Simulation summary

crystal	method	C-H bond length in the transition state (breaking bond) [Å]	rigid-slab imaginary frequency at the first-order saddle point, given as a positive number [cm⁻¹]	net Bader charge of the adsorbate at the transition state [e]	zero-point energy contribution to the forward activation barrier [eV]
the reaction CH3* → CH2* + H* on Ru(0001)	rev-vdW-DF2	1.59	828	-0.39	-0.13